DFT results

When FePO4 (phase not stated) is measured, the formation enthalpy is -299.6 kcal/mol (298 K).
Q: What does r2SCAN+U give for FePO4 (I-4)?
A: The formation enthalpy is -2.17 eV/atom.

Q: What does DFT (r2SCAN) give for ordered VSb₀.₅P₀.₅ (Cmcm)?
A: The formation enthalpy is -0.49 eV/atom.

Q: What does r2SCAN+rVV10 give for LiAgTe (F4̄3m)?
A: The formation enthalpy is -0.60 eV/atom.

As measured, AuF3 (P6122) has a formation enthalpy of -360 kJ/mol (298 K).
Task: estimate the r2SCAN+rVV10 result for AuF3 (C2/c).
Answer: formation enthalpy -1.12 eV/atom

Q: What does DFT-PBE give for Sb₃O₄Cl (P2/c)?
A: The formation enthalpy is -1.25 eV/atom.

Task: estimate the r2SCAN+U result for MgFeMo2O8 (P2).
Answer: formation enthalpy -2.08 eV/atom

Task: estimate the r2SCAN+rVV10 result for thallium(I) orthovanadate (I4̄2m).
Answer: formation enthalpy -1.59 eV/atom

Task: estimate the hybrid DFT (HSE06) result for MoF3 (Pnma).
Answer: formation enthalpy -2.50 eV/atom

Q: What does r2SCAN+rVV10 give for YAgTe₂ (P3̄m1)?
A: The formation enthalpy is -1.08 eV/atom.

Task: estimate the r2SCAN+U result for FeAl₂O₃(AsO₄) (Cm).
Answer: formation enthalpy -2.35 eV/atom

Task: estimate the DFT-PBE result for Ba₃LaTe₅ (P6₃/mcm).
Answer: formation enthalpy -1.59 eV/atom

Q: What does r2SCAN+rVV10 give for K₂Cr₃S₄ (Fmmm)?
A: The formation enthalpy is -1.07 eV/atom.